Simulation summary

TiCoPtAl (space group I-4m2), neutral antisite Ti on the Al sublattice (Ti<sub>Al</sub>), 32 atoms per supercell / r²SCAN / average outward breathing displacement of the defect's nearest neighbours 0.019 Å / largest host-atom relaxation distance 0.042 Å
SrYPb6 (space group Fm-3m), neutral Sr-on-Pb antisite, 32-atom cell / r²SCAN / average outward breathing displacement of the defect's nearest neighbours 0.070 Å / largest host-atom relaxation distance 0.309 Å
Y<sub>8</sub>Si<sub>5</sub>As (space group I-4), neutral antisite As on the Si sublattice (As<sub>Si</sub>) (site 1 of 2), 28 atoms per supercell / r²SCAN / average outward breathing displacement of the defect's nearest neighbours 0.016 Å / largest host-atom relaxation distance 0.024 Å
Ti2NbRu6Al3 (space group C2/m), neutral Ru vacancy (next to 4 Al, 1 Nb and 3 Ti), 24-atom cell / r²SCAN / average outward breathing displacement of the defect's nearest neighbours -0.014 Å / largest host-atom relaxation distance 0.057 Å
WMo<sub>2</sub>SnS<sub>8</sub> (space group P3m1), neutral S vacancy (V<sub>S</sub>) (site 2 of 8), 36 atoms per supercell / rVV10 / average outward breathing displacement of the defect's nearest neighbours 0.043 Å / largest host-atom relaxation distance 0.147 Å
Ta5Mo3 (space group P4/mmm), neutral Mo-on-Ta antisite (site 3 of 3), 32-atom cell / r²SCAN (remark: doubtful: the result may have an error that comes from the set-up or the analysis) / average outward breathing displacement of the defect's nearest neighbours -0.014 Å
TiTaO4 (space group P21/c), neutral O vacancy (next to 1 Ta and 2 Ti), 36-atom cell / r²SCAN / average outward breathing displacement of the defect's nearest neighbours -0.056 Å / largest host-atom relaxation distance 0.376 Å
NbMoPt<sub>2</sub>Al<sub>4</sub> (space group Pmm2), neutral antisite Nb on the Mo sublattice (Nb<sub>Mo</sub>), 32 atoms per supercell / r²SCAN / average outward breathing displacement of the defect's nearest neighbours 0.065 Å / largest host-atom relaxation distance 0.939 Å
Mg3ZrPd4 (space group P4/mmm), neutral Mg vacancy (8-fold site), 32-atom cell / r²SCAN / average outward breathing displacement of the defect's nearest neighbours -0.089 Å / largest host-atom relaxation distance 0.105 Å
RuIr<sub>7</sub> (space group Fm-3m), neutral antisite Ru on the Ir sublattice (Ru<sub>Ir</sub>) (next to 12 Ir), 32 atoms per supercell / r²SCAN / average outward breathing displacement of the defect's nearest neighbours -0.010 Å / largest host-atom relaxation distance 0.010 Å
WGa<sub>4</sub> (space group Im-3m), neutral W vacancy (V<sub>W</sub>), 40 atoms per supercell / r²SCAN / average outward breathing displacement of the defect's nearest neighbours -0.083 Å / largest host-atom relaxation distance 0.083 Å
BaRh<sub>6</sub>Ge<sub>4</sub> (space group P-6m2), neutral Ge vacancy (V<sub>Ge</sub>) (10-fold site), 33 atoms per supercell / r²SCAN / average outward breathing displacement of the defect's nearest neighbours -0.030 Å / largest host-atom relaxation distance 0.235 Å